DFT results

MgLa2Co2 (No. 127); HSEsol+SOC; theoretical VBM–CBM gap 0.00 eV
Nb5Ru (No. 123), V_{Nb}^{0} (site 1 of 3), niobium-rich, 24 atoms/cell; DFT-r2SCAN; E_f 3.27 eV
LiO2Cl (No. 138), atomically thin sheet, layer count 2; DFT (LDA); theoretical VBM–CBM gap 2.59 eV
cubic double perovskite Ba2LuBiO6, V_{Ba}^{0}, 30-atom supercell, referenced to the pure elements; DFT-PBEsol; E_f 9.00 eV
Ti3Ir2NiInAl2 (No. 38), V_{Ti}^{0} (site 1 of 2), 27-atom supercell; DFT-r2SCAN; average outward displacement of the defect's nearest neighbors -0.025 angstrom; maximum atomic displacement in the host lattice 0.206 angstrom
Hf6NiTe2 (No. 157), Br_{Te}, 1/6 substitution; optB88-vdW (remark: doubtful: it includes the strain energy of another functional's geometry); energy of substitution 1.02 eV
TiTa2Mo3 (P4/mmm); DFT-r2SCAN; mean density of states in a window of roughly ±0.4 eV centred on EF 1.076 states/eV per atom
MgPd2Ga (P63/mmc), Ge substituting for Ga, 1 in 8; AM05; mean density of states in a window of roughly ±0.4 eV centred on EF 0.392 states/eV per atom